First-principles data

With r2SCAN, we obtain for a C-for-Si substitution complexed with a P-for-Si substitution in α-quartz silicon(IV) oxide (in the q = +1 charge state) (remark: such values missed their lab check) an O 1s initial-state CLS (binding-energy scale, perfect-crystal reference) of one atom at a distance of 0.8 Å from the defect centre of -0.44 eV, an O 1s initial-state CLS (binding-energy scale, perfect-crystal reference) of one atom at a distance of 2.0 Å from the defect centre of 2.77 eV, an initial-state O 1s ΔBE referenced to the defect-free host (1 atom, distance to defect center 2.4 Å, algebraic minimum over 2 nonequivalent sites at that distance) of 2.76 eV, an initial-state ΔEB(O 1s) w.r.t. perfect crystal (one atom at r = 2.4 Å from defect center, higher-valued of 2 site types at this r) of 2.88 eV, an O 1s initial-state CLS (binding-energy scale, perfect-crystal reference) of one atom at a distance of 2.5 Å from the defect centre of 1.45 eV and an O 1s initial-state CLS (binding-energy scale, perfect-crystal reference) of one atom at a distance of 2.9 Å from the defect centre of 1.47 eV.
With r2SCAN, we obtain for a Si-for-Hf substitution complexed with a native O interstitial in baddeleyite-type hafnium(IV) oxide (-2 charge state, on the oxygen site with 3 hafnium neighbors between 2.04 and 2.14 Å) (remark: such values missed their lab check) an O 1s initial-state CLS (binding-energy scale, perfect-crystal reference) of one atom at a distance of 0.5 Å from the defect centre of -0.70 eV, an O 1s initial-state CLS (binding-energy scale, perfect-crystal reference) of one atom at a distance of 2.2 Å from the defect centre of 0.20 eV, a ΔEB(O 1s) relative to the perfect crystal (initial state, mean of 2 atoms 2.3 Å from the defect centre) of -0.32 eV, an O 1s initial-state CLS (binding-energy scale, perfect-crystal reference) of one atom at a distance of 2.5 Å from the defect centre of -1.14 eV, an O 1s initial-state CLS (binding-energy scale, perfect-crystal reference) of one atom at a distance of 2.8 Å from the defect centre of -0.43 eV and an O 1s initial-state CLS (binding-energy scale, perfect-crystal reference) of one atom at a distance of 3.2 Å from the defect centre of -0.64 eV.
Calculations on a C-for-O substitution complexed with interstitial H in alpha-aluminum(III) oxide (R-3c) (in the q = -1 charge state) with r2SCAN (remark: such values missed their lab check) yield an O 1s initial-state CLS (binding-energy scale, perfect-crystal reference) of one atom at a distance of 2.3 Å from the defect centre of -0.52 eV, an initial-state O 1s ΔBE referenced to the defect-free host (1 atom, distance to defect center 2.5 Å, algebraic minimum over 2 nonequivalent sites at that distance) of -0.59 eV, an initial-state ΔEB(O 1s) w.r.t. perfect crystal (one atom at r = 2.5 Å from defect center, higher-valued of 2 site types at this r) of -0.49 eV, an O 1s initial-state CLS (binding-energy scale, perfect-crystal reference) of one atom at a distance of 2.6 Å from the defect centre of -0.79 eV, an initial-state O 1s ΔBE referenced to the defect-free host (1 atom, distance to defect center 2.7 Å, algebraic minimum over 2 nonequivalent sites at that distance) of -0.77 eV and an initial-state ΔEB(O 1s) w.r.t. perfect crystal (one atom at r = 2.7 Å from defect center, higher-valued of 2 site types at this r) of -0.50 eV.
With r2SCAN, we obtain for a Nb-for-In substitution in cubic diindium trioxide (+2 charge state, on the indium site with 6 oxygen neighbors between 2.13 and 2.23 Å) (remark: such values missed their lab check) a ΔEB(O 1s) relative to the perfect crystal (initial state, mean of 2 atoms 1.9 Å from the defect centre) of 1.23 eV, a ΔEB(O 1s) relative to the perfect crystal (initial state, mean of 2 atoms 2.0 Å from the defect centre) of 1.30 eV, a ΔEB(O 1s) relative to the perfect crystal (initial state, mean of 2 atoms 2.2 Å from the defect centre) of 0.93 eV and a ΔEB(O 1s) relative to the perfect crystal (initial state, mean of 2 atoms 3.8 Å from the defect centre) of 0.75 eV.